Calculated properties

At the r²SCAN level, Zn interstitial at the Ga-core Lomer dislocation in cubic GaAs (F-43m) (Burgers vector 1/2⟨110⟩, line along ⟨110⟩, glide plane (001), core structure: 5/7 ring, one defect per 16.0 Å of line) (remark: not checked against measurements; the crystal between the cell's cores is strongly sheared) shows an ε(+2/0) − E_VBM in the bulk of 0.55 eV. At the rev-vdW-DF2 level, the transition state for diffusion of H into the Ni/Si-terminated NiSi(010) surface (axes b < a < c, the most weakly bound atom of an adsorbed layer of 10.4 H atoms/nm² (6 per cell), with the others left on the surface, between its most stable site on the surface and that up to 2.15 Å deep) shows a lower frequency of the two H modes orthogonal to the reaction coordinate in a rigid host of 1367 cm-1 and a higher frequency of the two H modes orthogonal to the reaction coordinate in a rigid host of 1779 cm-1. At the r2SCAN+rVV10 level, ZrCp(NMe2)3 adsorbed on aminated monoclinic HfO2(001), with 3.8 bridging NH2 and 3.8 bridging OH per nm² (adsorbed as the whole molecule, 0.95 per square nanometre) (remark: not checked against measurements; the surface is metastable, as it has a lower form) shows an adsorption energy (negative if bound) of -1.09 eV. According to rev-vdW-DF2, CH3C(CH2)NC(CH3)NCH(CH2)CH2 surface species on a NiAl(100) slab with aluminum termination has a net adsorbate charge (Bader partitioning of the electron density) of -3.67 e, a ΔΦ upon adsorption (1 adsorbate per 1.49 nm²) of -0.47 eV and an ω_max of the adsorbate (harmonic) of 3090 cm-1. At the r²SCAN level, an In atom (bonded to 6 O; 3.62 Å from the defect) at interstitial H (charge -1; as a hydroxyl; nearest metals In at 2.6 Å, In at 2.7 Å, In at 2.7 Å, In at 2.7 Å and In at 2.9 Å) in glassy In2O3 (remark: not checked against measurements; a learned potential made the glass; it may ionize in a larger cell; metals trap two of the electrons, and in HSE06 such forms are almost never as stable as charge +1; without the cell's charged background, about 0.2 eV higher per unit of positive charge; with the core hole its sign may differ) shows an In 1s binding energy shift in the initial-state approximation, relative to the In mean in the pristine film of -0.08 eV and an initial-state contribution to the In 1s binding energy shift, referenced to the same atom with no defect present of -0.09 eV. According to optB86b-vdW on r2SCAN geometries, silicon diffusing by the vacancy mechanism in hexagonal HfB2 (P6/mmm) (on the Hf sublattice, in a pair with one Hf vacancy) (remark: the same calculation in r2SCAN missed its lab check; may not be converged with the cell's size) has an extrinsic diffusion activation energy (fixed vacancy concentration) of 3.73 eV. According to r²SCAN, hexagonal V2AlC (P63/mmc) (MAX phase, shear on the (10-10) plane in the [-12-10] direction, all other stress components relaxed) (remark: not checked against measurements) has an engineering shear strain at peak shear stress of 24.5 %. At the PW6B95-D3(BJ)//ωB97X-D3(BJ) level, the association complex formed by ZrCl4 and Ga(CH3)3 in the gas phase before they exchange ligands to yield Zr(CH3)Cl3 and Ga(CH3)2Cl (spin-zero state) (remark: not checked against measurements) shows a H_rel (298 K, separated reactants as zero) of -44.0 kJ mol⁻¹. At the transition-state theory on RPBE with rev-vdW-DF2's prefactor level, an isolated Hf adatom on the bare RuAl(110) surface (remark: the same calculation in r2SCAN+rVV10 missed its lab check on barriers) shows a hop frequency per pathway in the easiest direction at 25 °C of 6.2e-10 s⁻¹, a hop frequency per pathway in the easiest direction at 100 °C of 1.4e-05 s⁻¹, a hop frequency per pathway in the easiest direction at 250 °C of 1.2 s⁻¹ and a hop frequency per pathway in the easiest direction at 400 °C of 690 s⁻¹. At the DLPNO-CCSD(T)/CBS//B3LYP-D4 plus ωB97M-V/SMD solvation level, F⁻-induced Si–N bond scission in SiF3-N(SiH3)2 (a cluster representing silicon nitride) in water (associative path, 1 extra explicit water, 1 M etchant) (remark: this method missed its lab check; in ωB97M-V/SMD it lies below a neighboring minimum, so is no barrier from that side; with so few waters the separated reactants lie too high, so the etchant seems too reactive) shows a free energy of the Si–F bond-forming transition state TS1 relative to the isolated reactants at 25 °C of 32.6 kJ mol⁻¹. According to HSE06 on r2SCAN geometries, a Ga atom (bonded to 4 O; 3.98 Å from the defect) at an O vacancy holding two H (charge +2; as one H on metal and a hydroxyl; the missing O was bonded to 2 In and 1 Zn; nearest metals In at 1.8 Å, Zn at 2.5 Å, Zn at 2.7 Å, In at 2.8 Å and Zn at 3.2 Å) in amorphous 2:1:2 indium-gallium-zinc oxide (remark: such values missed their lab check; a learned potential made the glass; the structure isn't a minimum in HSE06; includes a lasting rearrangement of the glass) has a C_Q (e²qQ/h) of ⁷¹Ga of 22.1 MHz. At the optB88-vdW on rev-vdW-DF2 geometries level, an ordered monolayer of the thiol C6H6S (R-SH → RS* + ½ H2, R = phenyl) on pristine (110) facet of Nb (5.21 molecules per square nanometre, with 2 in the computational cell) (remark: this kind of calculation missed its lab check; such changes were mostly too negative; noisy by about 0.05 eV) shows a work-function modification Δϕ due to the coating of -1.89 eV. At the RPBE//rev-vdW-DF2 level, the reaction Cu(hfac)(vtms)* → Cu(vtms)* + hfac* on Al/Cu-terminated θ-CuAl2(101) (hfac: hexafluoroacetylacetonate, vtms: vinyltrimethylsilane, SiC5H12) (remark: the top lies below the separated reactants or products) shows an energy barrier for the surface reaction from the adsorbed initial state of -0.06 eV and a transition-state energy referenced to the vapor-phase reactant of -0.27 eV. According to HSE06, H_i in a-In-Zn-O (In:Zn = 1:1) (Δμ = 0 relative to ½H2, E_F = CBM, sample 5 with 162 atoms) (remark: a learned potential made the glass; not checked against measurements; includes a lasting rearrangement of the glass) has a formation energy of a hydroxyl with two nearby trapped electrons at the most stable site in charge state -1 of 0.31 eV. According to r2SCAN with half a core hole, the O atom (of those within 4 Å) whose 1s level changes most at an O vacancy (charge 0) in amorphous In-Ga oxide (In:Ga = 3:1) (remark: such values missed their lab check; a learned potential made the glass; some sites may ionize in a larger cell; some sites aren't minima in HSE06; some sites include a lasting rearrangement of the glass) has a mean O K-edge XAS centroid shift for the 3 sites bonded to 3 In and 1 Ga, relative to the same atom in the defect-free structure of -0.14 eV, a ΔE_centroid(O K-edge), defect minus pristine at the same atom, mean of 5 sites bonded to 4 In of -0.26 eV and a mean O K-edge XAS centroid shift for the 3 sites bonded to 1 In and 2 Ga, relative to the same atom in the defect-free structure of -0.04 eV. According to r2SCAN-D4//ωB97X-D3(BJ), the gas-phase protolysis Hf(OH)3F + H2O → Hf(OH)4 + HF (remark: the same calculation in ωB97M-V missed its lab check on transition metals' reaction enthalpies) has an enthalpy change from reactants to products at 298 K of 59.3 kJ mol⁻¹. At the r2SCAN+rVV10 level, the band of the O-H stretch of weakly hydrogen-bonded OH bonded to Si (the higher in wavenumber of 2 such; one mode per cell) at the reacting site after the step O-Hf(C5H5)(OH)2* + H2O → O-Hf(OH)3* + CpH (earlier: HfCp(NMe2)3 binds at O-H and loses NMe2 as HNMe2, then H2O replaces the grafted group's NMe2 with OH, releasing HNMe2 (twice)) on alpha-cristobalite SiO2 (101) surface carrying 4.9 × 10¹⁴ single silanols/cm² (cell area 1.6 nm²) (remark: such values missed their lab check in r2SCAN+rVV10; the product may have lower forms; rough for a hydrogen-bonded group) shows a band position with Morse anharmonic correction of 3562 cm-1. According to r2SCAN-D4/SMD//B3LYP-D4, the aqueous cleavage of the Hf-N bond of HfF3-NH2 (a cluster model of the oxidised surface of a nitride of Hf) by H2O2 (keeping its O-O bond) (3 further explicit waters, etchant at 1 mol/L, a path on which the metal first binds the new group) (remark: this method missed its lab check; includes the metal's uptake of water; the metal may hold too few waters) has a Gibbs free energy of the product complex relative to the separated reactants at 25 °C of -178.6 kJ mol⁻¹. At the CCSD(T)//ωB97X-D3(BJ) level, gaseous Pd(allyl)2 (name: bis(allyl)palladium) (remark: not checked against measurements) shows a vertical ionization potential of 7.74 eV and an adiabatic ionization energy of 7.43 eV. At the r²SCAN level, InGaZnO4 (R3m) with Mn on 11.1% of the Ga sites (1.4×10²¹ cm⁻³) (crystal with Ga and Zn in separate layers, periodic array of neutral dopants, at the undoped r2SCAN lattice, no spin-orbit coupling) (remark: not checked against measurements; the valence band edge is ill-defined) shows a calculated mean energy of the majority-spin Mn d level in the gap above the valence band edge of 0.17 eV, a calculated bottom of the majority-spin manganese d band inside the band gap above the valence-band edge of 0.11 eV, a calculated top of the majority-spin Mn d impurity band in the band gap, measured from the valence band maximum of 0.22 eV, an occupancy of the majority-spin in-gap Mn d level of 100 % and a PDOS weight on Mn of the majority-spin Mn-d in-gap state of 51 %. According to PBEsol ΔSCF on r2SCAN+rVV10 geometries, an F atom (bonded to Ru of the surface; F-surface Ru 2.01 Å) of reacted ClF3 (split into ClF2 (on Ru) and F (on Ru)) on Ru(0001)-(1×1)-H with H in all fcc hollows (surface coverage 0.99 nm⁻²) (remark: not checked against measurements; other products may be lower) has a ΔE_B(F 1s) + Φ(adsorbate-free surface), relative to the average over 3 F bonded to Cl in gaseous ClF3 of -6.00 eV. According to PBEsol on r2SCAN geometries, diffusion of interstitial gallium in trigonal W2C (P-31m) (remark: not checked against measurements) has a migration energy in the (001) plane of 1.36 eV, an E_m (3D) of 2.69 eV and a dissolution energy of Ga at the rate-limiting saddle point (reference: bulk gallium) of 5.91 eV. At the DD-PBE0 + transition-state theory with r2SCAN prefactors level, missing oxygen atom in amorphous In-Mg-Zn oxide with In, Mg and Zn in the atomic ratio 3:1:2 (mean value over the sites) (remark: a learned potential made the glass; not checked against measurements) shows a lg(k/s⁻¹) of lowest-barrier vacancy hopping at 100 °C in charge state +2 of 2.7, a lg(k/s⁻¹) of lowest-barrier vacancy hopping at 250 °C in charge state +2 of 5.7 and a lg(k/s⁻¹) of lowest-barrier vacancy hopping at 400 °C in charge state +2 of 7.3. According to rev-vdW-DF2, an ordered monolayer of the phosphonic acid C11H26NO3P (R-PO(OH)2 → RPO3H* + H*, R = 11-aminoundecyl, H* on a surface anion) on α-Al2O3 (surface orientation (0001), no adsorbates) (2.56 molecules per square nanometre, with 1 in the computational cell) (remark: this kind of calculation missed its lab check; such changes were mostly too negative; protons moved, so the layer isn't quite the equation's product; includes a rearrangement of the surface) has a work function shift ΔΦ on coating (vacuum-level step, excluding band bending) of -0.13 eV. According to r2SCAN+rVV10, the reaction Si2H6(g) + Cl* → SiH3* + SiH3Cl(g) (exchange with a surface group; the two bonds swap partners) at a surface Ge atom on Cl-passivated Ge(110) (1.36 nm² surface cell) (remark: not checked against measurements; includes the strain of a crowded layer) has a binding energy before reaction (negative if bound) of -0.29 eV and a net reaction energy including product desorption, from separated reactants to separated products of -0.84 eV. At the rev-vdW-DF2 level, Nb_2 supported on Si(100)(2×1)-H, two H per dimer (one on each dimer atom) (lowest-energy configuration found, surface reaction allowed) (remark: the same calculation in r2SCAN+rVV10 missed its lab check; an atom lies within the surface; the lowest form lies wholly beneath the top layer; it reacts with the surface, and a lower structure may well be missing; the program warned about an electronic state) shows a binding energy per atom relative to free atoms (positive = bound) of 5.21 eV. According to rev-vdW-DF2, CHOH adsorbed on Mo(110) precovered with 2.7 N(CH3)2 per nm² (1.12 nm² cell) has a d(C_ads–Mo_surf), shortest of 2.10 angstrom, a d(H_ads–Mo_surf), shortest of 2.06 angstrom, a d(O_ads–Mo_surf), shortest of 2.31 angstrom, an internal C-H bond length of the adsorbate of 1.16 angstrom, an internal C-O bond length of the adsorbate of 1.46 angstrom and an internal O-H bond length of the adsorbate of 0.98 angstrom. According to LAK on r2SCAN geometries, a Ga atom (bonded to 4 O; 3.81 Å from the defect) at an O vacancy (charge +2; the missing O was bonded to 3 Ga; nearest metals Ga at 1.7 Å, Ga at 2.3 Å, Ga at 2.3 Å, Ga at 3.4 Å and Ga at 3.6 Å) in amorphous 1:4:1 indium-gallium-zinc oxide (remark: such values missed their lab check; a learned potential made the glass; the sign means little, as η is near 1) has a C_Q (e²qQ/h) of ⁷¹Ga of 15.5 MHz. At the r2SCAN + Landauer transport level, the (21-34) twin boundary in WC-type TaN (remark: this method missed its lab check on pure metals' clean boundaries; a lower structure may exist; sensitive to the cell, as the crystal has few channels) shows a specific resistance for spin-up electrons of 332 fΩ m² and a spin-resolved specific resistance (spin down) of 192 fΩ m². According to optB86b-vdW, a bilayer of BiTeCl (Te-Bi-Cl from the bottom) on BiTeCl (Cl-Bi-Te from the bottom) midway between AcB CbA and AcB AcB stacking (atomic planes listed from the bottom, A/B/C for anions and a/b/c for cations) (remark: not checked against measurements; sensitive to the choice of valence shells) has an energy relative to the AcB CbA stacking of 15.55 meV per unit cell and an interlayer spacing d (between the facing atomic planes) of 3.339 angstrom. According to PBEsol on r2SCAN geometries, interstitial Ga in a-SiCN:H with 21 at.% H (averaged over cells with only the lowest-energy site of each counted) (remark: not checked against measurements; the glass is a bond-switching model; the guest binds to a flaw of the glass in some cells) has a charge-state transition level (+1/0) referenced to the VBM of 2.22 eV. At the r2SCAN+rVV10 level, a short-circuited Ru(0001)/Hf0.5Zr0.5O2(111)/Ru(0001) capacitor with a polar Pca2_1 film (6 cation planes thick, ordered alloy, hcp Ru strained to fit the film, abrupt single-domain model, polarization counted from cubic fluorite, with Hf in place of all the outermost cations at its top interface, polarized toward the top interface) (remark: not checked against measurements) shows a zero-field surface-normal polarization of the local structure at mid-thickness (cubic fluorite taken as P = 0) of 33.7 μC cm⁻², an electric displacement field at the center of the film of 34.0 μC cm⁻², a mid-film ε_⊥ (vs. bulk clamped to the film's in-plane lattice) of 0.1 % and an average out-of-plane polar cation–anion displacement in the bulk of 0.17 angstrom.